| Compound | Space group | System | Theory | Result |
|---|---|---|---|---|
| RuB | P-6m2, hexagonal | (11-20)-plane biaxial strain: +3.6% | rev-vdW-DF2 | volume per atom 10.7 Å^3/atom |
| pyrite-type PbO2 | - | - | revM11 | calculated minimum direct band gap 4.093 eV |